compound; system; functional; remark; quadrupole coupling C_Q of ⁶⁷Zn [MHz]
amorphous indium-zinc oxide (1:2 In:Zn); "Zn atom (bonded to 4 O; 3.14 Å from the defect) at interstitial H (charge -1; as a hydroxyl; nearest metals Zn at 2.5 Å, Zn at 2.5 Å, Zn at 2.7 Å, In at 2.9 Å and Zn at 3.1 Å)"; LAK on r²SCAN geometries; "such values missed their lab check; a learned potential made the glass; it may ionize in a larger cell; metals trap two of the electrons, and in HSE06 such forms are almost never as stable as charge +1; includes a lasting rearrangement of the glass"; 39.5